First-principles data

r2SCAN predicts that rubidium zirconium hydride (Rb2ZrH6) (Ama2, #40) has an electron band mass of 1.50 m_e.